Computed values

Within r²SCAN, Al2GaCu2 [Pmmn] is found to have a plasma energy ħω_p of 5.91 eV, a v_F,rms of 10.7 ×10⁵ m/s, a ρ_0λ product of 16.2 ×10⁻¹⁶ Ω m², a lowest plasma frequency ω_p of 4.51 eV, a largest principal plasma frequency of 6.53 eV and a resistivity–mean free path product along the best axis of 13.5 ×10⁻¹⁶ Ω m².